Simulation summary

* tetragonal SrTiO3, substitutional Ir on the Ti site (Ir_{Ti}), charge +2, spin 3/2, about C1 symmetry, nucleus: O with 2 Ti at 1.87 to 2.05 Å and 2 Sr at 2.67 to 2.69 Å, 4.28 Å from the atom with the most spin, mean of 2 alike: DD-PBE0 on HSE06 geometries (remark: some of the distortion may be the host's own) Fermi contact hyperfine coupling a_iso of ¹⁷O -0.43 MHz, anisotropic part b of the ¹⁷O hyperfine interaction (A∥ = a_iso + 2b) -0.67 MHz, ¹⁷O quadrupolar coupling constant C_Q -0.90 MHz, net unpaired spin inside the atomic Voronoi polyhedron 0.010 electrons
* α-quartz SiO2 (space group P3221), F on O's site next to Zr on Si's site, charge 0, spin 1/2, about C1 symmetry, nucleus: O with 2 Si at 1.61 to 1.62 Å, 3.68 Å from the atom with the most spin: DD-PBE0 on HSE06 geometries (remark: this charge is never the stable one) Fermi contact hyperfine coupling a_iso of ¹⁷O -33.0 MHz, anisotropic part b of the ¹⁷O hyperfine interaction (A∥ = a_iso + 2b) -6.10 MHz, ¹⁷O quadrupolar coupling constant C_Q -5.60 MHz, net unpaired spin inside the atomic Voronoi polyhedron 0.051 electrons
* beta-Ga2O3 (space group C2/m, #12), Fe–Si defect pair (Fe_{Ga}–Si_{Ga}), charge +1, spin 5/2, on the Ga site with 4 O at a mean 1.84 Å and the Ga site with 6 O at a mean 2.00 Å, about Cs symmetry, nucleus: O with 1 Si at 1.65 Å and 1 Fe at 2.10 Å, 2.1 Å from the atom with the most spin: PBEsol on HSE06 geometries Fermi contact hyperfine coupling a_iso of ¹⁷O -9.90 MHz, anisotropic part b of the ¹⁷O hyperfine interaction (A∥ = a_iso + 2b) -2.50 MHz, ¹⁷O quadrupolar coupling constant C_Q -3.19 MHz, net unpaired spin inside the atomic Voronoi polyhedron 0.080 electrons
* HfZrO4 (space group Pc, #7), C–Si defect pair (C_{O}–Si_{Hf}), polar orthorhombic phase, Hf and Zr in alternate (001) planes, charge -1, spin 1/2, on the O site with 2 Hf and 2 Zr at a mean 2.19 Å, about C1 symmetry, nucleus: O with 1 Si at 1.68 Å and 2 Zr at 2.07 to 2.27 Å, 2.64 Å from the atom with the most spin: r²SCAN on HSE06 geometries (remark: this charge is never the stable one; in a test radical the isotropic part was over 25% off the all-electron value) Fermi contact hyperfine coupling a_iso of ¹⁷O -14.5 MHz, anisotropic part b of the ¹⁷O hyperfine interaction (A∥ = a_iso + 2b) -5.31 MHz
* bixbyite In2O3 (space group Ia-3, #206), Mg–Sn defect pair (Mg_{In}–Sn_{In}), charge +1, spin 1/2, on the In site with 6 O at a mean 2.18 Å and the In site with 6 O at a mean 2.19 Å, about C1 symmetry, nucleus: O with 1 Mg at 2.09 Å and 3 In at 2.20 to 2.25 Å, 2.55 Å from the atom with the most spin: r²SCAN on HSE06 geometries (remark: in a test radical the isotropic part was over 25% off the all-electron value) Fermi contact hyperfine coupling a_iso of ¹⁷O -38.1 MHz, anisotropic part b of the ¹⁷O hyperfine interaction (A∥ = a_iso + 2b) -32.3 MHz
* zinc-blende GaAs (space group F-43m), Be on Ga's site next to O on As's site, charge -1, spin 1/2, about Cs symmetry, nucleus: O with 1 Be at 1.62 Å and 2 Ga at 2.02 Å, part of the defect, 3.08 Å from the atom with the most spin: PBEsol on HSE06 geometries (remark: this charge is never the stable one) Fermi contact hyperfine coupling a_iso of ¹⁷O -111 MHz, anisotropic part b of the ¹⁷O hyperfine interaction (A∥ = a_iso + 2b) -6.77 MHz, ¹⁷O quadrupolar coupling constant C_Q 5.32 MHz, net unpaired spin inside the atomic Voronoi polyhedron 0.079 electrons
* ZrSiO4 (space group I41/amd, #141), substitutional N on the O site (N_{O}), charge +3, spin 1, about C1 symmetry, nucleus: O with 1 Si at 1.63 Å and 2 Zr at 2.12 to 2.35 Å, 2.7 Å from the atom with the most spin: r²SCAN on HSE06 geometries (remark: this charge is never the stable one; a lower, rearranged state exists; in a test radical the isotropic part was over 25% off the all-electron value) Fermi contact hyperfine coupling a_iso of ¹⁷O -5.22 MHz, anisotropic part b of the ¹⁷O hyperfine interaction (A∥ = a_iso + 2b) -2.54 MHz
* monoclinic ZrO2, substitutional Ti on the Zr site (Ti_{Zr}), charge -1, spin 1/2, about C1 symmetry, nucleus: O with 1 Ti at 2.03 Å and 2 Zr at 2.04 to 2.11 Å, 2.03 Å from the atom with the most spin: DD-PBE0 on HSE06 geometries Fermi contact hyperfine coupling a_iso of ¹⁷O 4.35 MHz, anisotropic part b of the ¹⁷O hyperfine interaction (A∥ = a_iso + 2b) -1.78 MHz, ¹⁷O quadrupolar coupling constant C_Q -1.10 MHz, net unpaired spin inside the atomic Voronoi polyhedron 0.013 electrons
* alpha-quartz GeO2 (space group P3121, #152), Hf–vacancy defect pair (Hf_{Ge}–Va_{O}), charge +1, spin 1/2, about C1 symmetry, nucleus: O with 2 Ge at 1.74 to 1.75 Å, 3.36 Å from the atom with the most spin: HSE06 hybrid DFT (remark: this charge is never the stable one) Fermi contact hyperfine coupling a_iso of ¹⁷O -6.58 MHz, anisotropic part b of the ¹⁷O hyperfine interaction (A∥ = a_iso + 2b) -0.80 MHz, ¹⁷O quadrupolar coupling constant C_Q -7.48 MHz, asymmetry parameter of the electric-field-gradient (EFG) tensor 0.63, net unpaired spin inside the atomic Voronoi polyhedron 0.012 electrons, s-orbital spin population in the atom's PAW sphere 0.001 electrons
* m-HfO2, Nb–Sc defect pair (Nb_{Hf}–Sc_{Hf}), charge -1, spin 1/2, about C1 symmetry, nucleus: O with 3 Hf at 2.15 to 2.26 Å and 1 Nb at 2.17 Å, 2.17 Å from the atom with the most spin: PBEsol on HSE06 geometries Fermi contact hyperfine coupling a_iso of ¹⁷O 2.33 MHz, anisotropic part b of the ¹⁷O hyperfine interaction (A∥ = a_iso + 2b) -3.90 MHz, ¹⁷O quadrupolar coupling constant C_Q -1.06 MHz, net unpaired spin inside the atomic Voronoi polyhedron 0.038 electrons
* MgO (space group Fm-3m, #225), Ga–Ti defect pair (Ga_{Mg}–Ti_{Mg}), charge -1, spin 1, about C2v symmetry, nucleus: O with 5 Mg at 2.05 to 2.15 Å and 1 Ga at 2.18 Å, 4.56 Å from the atom with the most spin, mean of 2 alike: DD-PBE0 on HSE06 geometries Fermi contact hyperfine coupling a_iso of ¹⁷O 6.04 MHz, anisotropic part b of the ¹⁷O hyperfine interaction (A∥ = a_iso + 2b) 0.54 MHz, ¹⁷O quadrupolar coupling constant C_Q -0.76 MHz, net unpaired spin inside the atomic Voronoi polyhedron -0.008 electrons
* rutile SnO2 (space group P42/mnm, #136), Al–In defect pair (Al_{Sn}–In_{Sn}), charge -1, spin 1/2, about Cs symmetry, nucleus: O with 1 Al at 2.06 Å, 1 Sn at 2.18 Å and 1 In at 2.31 Å, with the most spin: HSE06 hybrid DFT Fermi contact hyperfine coupling a_iso of ¹⁷O -51.8 MHz, anisotropic part b of the ¹⁷O hyperfine interaction (A∥ = a_iso + 2b) -131 MHz, ¹⁷O quadrupolar coupling constant C_Q -13.6 MHz, asymmetry parameter of the electric-field-gradient (EFG) tensor 0.26, net unpaired spin inside the atomic Voronoi polyhedron 0.899 electrons, s-orbital spin population in the atom's PAW sphere 0.013 electrons
* rutile TiO2 (space group P42/mnm), Ru on Ti's site, charge 0, spin 1, about D2h symmetry, nucleus: O with 2 Ti at 1.91 to 1.97 Å and 1 Ru at 2.00 Å, 2.0 Å from the atom with the most spin, mean of 4 alike: PBEsol on HSE06 geometries Fermi contact hyperfine coupling a_iso of ¹⁷O -0.81 MHz, anisotropic part b of the ¹⁷O hyperfine interaction (A∥ = a_iso + 2b) -4.98 MHz, ¹⁷O quadrupolar coupling constant C_Q -3.50 MHz, net unpaired spin inside the atomic Voronoi polyhedron 0.061 electrons
* HfSiO4 (space group I41/amd), Al on Si's site next to Ti on Hf's site, charge +1, spin 1, about C1 symmetry, nucleus: O with 1 Al at 1.76 Å, 1 Ti at 1.95 Å and 1 Hf at 2.81 Å, 2.89 Å from the atom with the most spin: HSE06 hybrid DFT Fermi contact hyperfine coupling a_iso of ¹⁷O -31.3 MHz, anisotropic part b of the ¹⁷O hyperfine interaction (A∥ = a_iso + 2b) -48.5 MHz, ¹⁷O quadrupolar coupling constant C_Q -10.5 MHz, asymmetry parameter of the electric-field-gradient (EFG) tensor 0.63, net unpaired spin inside the atomic Voronoi polyhedron 0.644 electrons, s-orbital spin population in the atom's PAW sphere 0.012 electrons
* wurtzite ZnO, Ag–In defect pair (Ag_{Zn}–In_{Zn}), charge +1, spin 1/2, about C1 symmetry, nucleus: O with 3 Zn at 1.94 to 1.99 Å and 1 Ag at 2.06 Å, 2.06 Å from the atom with the most spin: r²SCAN on HSE06 geometries (remark: in a test radical the isotropic part was over 25% off the all-electron value) Fermi contact hyperfine coupling a_iso of ¹⁷O -25.8 MHz, anisotropic part b of the ¹⁷O hyperfine interaction (A∥ = a_iso + 2b) -24.5 MHz
* α-Al2O3 (space group R-3c), La on Al's site next to a vacancy of O, charge -1, spin 1/2, about C1 symmetry, nucleus: O with 4 Al at 1.85 to 1.97 Å, 3.62 Å from the atom with the most spin: PBEsol on HSE06 geometries Fermi contact hyperfine coupling a_iso of ¹⁷O -49.4 MHz, anisotropic part b of the ¹⁷O hyperfine interaction (A∥ = a_iso + 2b) -3.56 MHz, ¹⁷O quadrupolar coupling constant C_Q 1.86 MHz, net unpaired spin inside the atomic Voronoi polyhedron 0.036 electrons